DFT (r2SCAN) run on Sc2VC2 (C2/c) finished: G = 105 GPa, elastic modulus (E) = 251 GPa, Poisson's ratio σ = 0.20, mass per unit volume = 4.03 g/cc, bulk modulus = 137 GPa, universal anisotropy factor A_U = 0.33
r2SCAN+rVV10 shifted to the HSE06 gap run on K2ZrTe3 (P21/c) finished: n(0) = 3.22, ion-clamped dielectric constant = 10.4, RI at 589 nm = 3.34, long-wavelength Δn = 1.432, birefringence value (Δn) at λ = 589 nm = 0.186, photon energy at which the direct absorption coefficient reaches 1 μm⁻¹ = 0.73 eV
DFT (r2SCAN) run on Sr2ZnCoO2S2 (P3m1, no. 156) finished: maximum integrated spin magnetization within an atomic sphere = 2.20 μ_B
DFT (r2SCAN) run on Y7Fe4C9 (C2/m, no. 12) finished: bulk modulus = 117 GPa
r2SCAN+rVV10 run on K2AgGeBr5 (Cmc2_1, no. 36) finished: CBM effective mass = 0.67 m0
DFT (r2SCAN) run on Co5InAl4 (P4/mmm, no. 123) finished: DOS at the Fermi level = 0.25 per eV per atom
DFT (r2SCAN) run on ThNi2Zn (R-3m) finished: imaginary dielectric function ε_2 (interband only) at 0.5 eV = 71, imaginary dielectric function ε_2 (interband only) at 0.75 eV = 40, imaginary dielectric function ε_2 (interband only) at 1 eV = 36, imaginary dielectric function ε_2 (interband only) at 1.25 eV = 29, imaginary dielectric function ε_2 (interband only) at 1.5 eV = 28, imaginary dielectric function ε_2 (interband only) at 2 eV = 24
DFT (r2SCAN) run on ScMgZn6 (Amm2, no. 38) finished: absorption cross section per particle volume (C_abs/V) for a small sphere immersed in water, 400 to 700 nm = 13 μm²/μm³, absorption cross section per particle volume (C_abs/V) for a small sphere immersed in water, 700 to 1350 nm = 3.6 μm²/μm³
DFT (r2SCAN) run on CoAg3Zn4 (P4/mmm, no. 123) finished: calculated bandgap energy = 0.0 eV
DFT (r2SCAN) run on Ca2N2At (C2/c, no. 15) finished: electron effective mass m_e* along the b direction = 0.62 m0, electron effective mass along a direction 18° from [001] = 2.5 m0, m_n* at 18° to the bc-plane normal = 14 m0
r2SCAN+U run on Rb2PaNp3O12 (P-1, no. 2) finished: energy above hull (E_hull) = 62 meV atom⁻¹, mass per unit volume = 6.12 g/cc
r2SCAN+rVV10 run on Cs3Na2CeBr9 (P-3m1) finished: valence-band separation E_v1 − E_v2 = 0.00 eV
DFT (r2SCAN) run on Nb5Pd4As4 (I4/m, no. 87) finished: second-order elastic constant C16 = 4.4 GPa
DFT (r2SCAN) run on MnFe7 (Im-3m) finished: principal component of the electric field gradient at the manganese site = 0.00 ×10²¹ V/m²
DFT (r2SCAN) run on CoTe (P6_3/mmc, no. 194) finished: 450 nm reflectance = 44 %, 550 nm reflectance = 48 %, 633 nm reflectance = 51 %, 650 nm reflectance = 51 %
r2SCAN shifted to the HSE06 gap run on ZrTiO4 (I4_1/a, no. 88) finished: photon energy at which the direct absorption coefficient reaches 1 μm⁻¹ = 5.02 eV, calculated blueshift of the absorption onset from the bandgap = 0.14 eV, photon energy at which the direct absorption coefficient reaches 10 μm⁻¹ = 5.26 eV, absorption coefficient at 589 nm from direct transitions = 0.00 per μm, ideal solar cell efficiency for a 0.5 μm thick absorber with direct absorption only = 0.0 %